Calculated properties

Crystal & Symmetry & Case & Method & Remark & Result \\
\hline
alpha-quartz silicon dioxide & P3$_{2}$21, no. 154 & N–As defect pair (N$_\text{O}$–As$_\text{Si}$), charge -1, spin 1/2, about C1 symmetry, nucleus: O with 2 Si at 1.60 to 1.61 Å, 4.4 Å from the atom with the most spin & r2SCAN on HSE06 geometries & this charge is never the stable one & nuclear quadrupole coupling constant of ¹⁷O -5.10 MHz; site spin magnetisation (Voronoi-cell integration) 0.007 electrons \\
m-hafnium dioxide & - & interstitial O (O$_\text{i}$), charge +1, spin 1/2, about C1 symmetry, nucleus: O with 1 O at 1.38 Å and 3 Hf at 2.17 to 2.77 Å, part of the defect and with the most spin & DD-PBE0 on HSE06 geometries & the sign means little, as η is near 1 & nuclear quadrupole coupling constant of ¹⁷O 14.5 MHz \\